Compound & Symmetry & Method & Result \\
\hline
Mg$_{2}$ZrN$_{2}$ (magnesium zirconium nitride) & P-3m1 & r2SCAN+rVV10 & unscreened plasma energy of the conduction electrons 4.03 eV; lowest principal unscreened plasma frequency 1.98 eV; lowest plasmon energy 12.43 eV; plasmonic figure of merit −ε′/ε″ at 633 nm 0.17; absorptance averaged over the solar spectrum in the opaque limit 52 %; T$_{lum}$ (film thickness 10 nm) 68 % \\
Sc-Cu-In compound Sc$_{8}$Cu$_{2}$In & C2/m & r²SCAN & mean Bader atomic volume of scandium 16.0 Å3; mean Bader atomic volume of copper 32.1 Å3; mean Bader atomic volume of indium 43.2 Å3 \\